DFT results

Compound & System & Method & Remark & Result \\
\hline
otherwise adsorbate-free GaAs(110) surface & reaction H* + H* → H2(g) (recombinative desorption) at two bonded surface atoms (In-H and As-H), slab model with a 1.35 nm² lateral cell & transition-state theory on rev-vdW-DF2//r2SCAN+rVV10 & r2SCAN+rVV10 missed its lab check on barriers; a higher saddle may lie on the way & log k (base 10, s⁻¹), 400 °C 3.6; log k (base 10, s⁻¹), 550 °C 5.4; log k (base 10, s⁻¹), 700 °C 6.6 \\
SiO$_{2}$(101) (α-cristobalite, 4.9 single silanols/nm²) & reaction Zn-O-H* + ZrCl4 → Zn-O-ZrCl3* + HCl (next cycle's ligand exchange; following O-H* + ZnMe2 → O-ZnMe* + CH4 and then O-ZnMe* + H2O → O-Zn(OH)* + CH4; the grafted Zn is bonded to one O and one OH of the surface), simulation box cross-sectional area: 1.63 nm2 & transition-state theory on r2SCAN+rVV10 & this method missed its lab check on barriers; the products lie above the transition state & log_10 k(100 °C) for barrier crossing by the adsorbed reactant (k in s⁻¹) -1.6; log_10 k(200 °C) for barrier crossing by the adsorbed reactant (k in s⁻¹) 1.5; log_10 k(300 °C) for barrier crossing by the adsorbed reactant (k in s⁻¹) 3.6; log_10 k(400 °C) for barrier crossing by the adsorbed reactant (k in s⁻¹) 5.1 \\